DFT results

monoclinic CoNiO₄ (space group No. 10) by PBE+D3(BJ) => formation energy -0.78 eV per atom
monoclinic Ti₃GeO₈ (space group No. 12) by GGA-PBEsol => density 4.698 g/cm³, mean distance to the nearest neighbour 1.917 Å, lattice constant a 9.101 Å, lattice constant b 5.873 Å, lattice constant c 4.553 Å, β of the conventional cell 90.14 °
4H-silver(0001) surface (space group No. 194), thickness t = 7.0 Å by SCC-DFTB (tight binding) => surface energy 1.10 J/m²; vs expt.: Ag (Fm-3m): mean surface energy = 1.14 J/m²
trigonal SiGe(112̄0) surface (space group No. 156), hydrogen-terminated film, 4.0 Å thick by r²SCAN+SOC => ionization energy 5.21 eV
monoclinic Li₅ReO₆ (space group No. 12) by GGA-PBEsol (remark: doubtful) => hole mass (harmonic mean over directions) 1.862 m_e
monoclinic Mg₂Cd₂ZnHgTe₆ (space group No. 5), point defect In_Cd (site 1 of 2), substitution level 1/6 by r²SCAN => computed widest gap near the Fermi level 1.166 eV, computed gap between filled and empty levels 0.000 eV
cubic manganese disulfide (MnS₂) (space group No. 227), (001) face, thickness t = 7.0 Å by GGA-PBEsol => surface energy 0.61 J/m²
orthorhombic BaSn (space group No. 63) by GGA-PBE (remark: doubtful) => mean Fermi velocity 3.141 10⁵ m/s
MnFe2Ni3 (space group P2/m) by GGA-PBEsol => computed band gap 0.00 eV
tetragonal Al₄As₃PO₁₆ (space group No. 82) by MACE-MPA-0+D3(BJ) (machine-learned potential) => elastic constant C44 17.18 GPa, highest zone-centre vibration of the computed cell 1093 cm⁻¹, energy of mixing from AlAsO4 and AlPO4 in the I-4 structure 0.429 meV/atom, Poisson's ratio (Hill average) 0.145, longitudinal speed of sound in a polycrystal 4.114 km/s, transverse speed of sound in a polycrystal 2.651 km/s
hexagonal MoSeTe (space group No. 186), ultrathin sheet, 1-layer by rev-vdW-DF2 (remark: doubtful) => ionization energy 5.72 eV
nickel disilicide (NiSi₂), slab cut parallel to the (111) plane, around 9 angstroms thick, outermost silicon swapped out for platinum by r²SCAN => work function 5.11 eV
rhombohedral FeCo₂Ni₄ (space group No. 166) by EAM (force field) => shear modulus (Hill average) 68.29 GPa, Young's modulus (Hill average) 180.3 GPa, elastic constant C11 294.5 GPa, elastic constant C12 119.8 GPa, elastic constant C13 90.36 GPa, elastic constant C33 315.1 GPa
MgHgZn4O6 (space group Cm) by AM05 => electron effective mass 0.12 electron masses
trigonal HfZrTiN₃ (space group No. 156), vanadium dopant on a titanium site, substitution level 1/4 by MACE-MPA-0 (machine-learned potential) => substitution energy 1.49 eV
trigonal lanthanum oxyselenide (La₂O₂Se) (space group No. 164), (112̄0) face, thickness t = 4.0 Å by GGA-PBE => electron affinity 1.91 eV
EuGaAl2As (space group P3m1) by GGA-PBEsol (remark: doubtful) => density of states within about 0.4 eV of the Fermi level 0.767 states/eV per atom, spin polarisation near the Fermi level 64.75 %
antimony triiodide (SbI₃), ultrathin sheet by PET-OMat-S (machine-learned potential) => highest zone-centre vibration of the computed cell 167.5 cm⁻¹
orthorhombic Al₄P₂AsSb (space group No. 25) by BLYP => volume 24.5 Å³ per atom
B₂CSe, ultrathin sheet by r²SCAN+rVV10 => hole mass (harmonic mean over directions) 0.235 m_e
hexagonal CaCuP (space group No. 194) by r²SCAN => volume 18.4 Å³ per atom
monoclinic SnSSe (space group No. 10) by r²SCAN+D3(BJ) => lattice constant a 6.118 Å, lattice constant b 3.744 Å, lattice constant c 6.471 Å
MnCo3 (space group P4/mmm) by PET-OMat-S (machine-learned potential) (remark: without LO-TO splitting) => highest zone-center phonon 260 cm⁻¹
NbSiC2 (space group P63mc), (10-10) surface, 8.2 Å film by DFT-LDA => mean distance to the nearest neighbour 1.893 Å, distance between the film's outermost nuclei 7.679 Å, shortest distance between two atoms 1.791 Å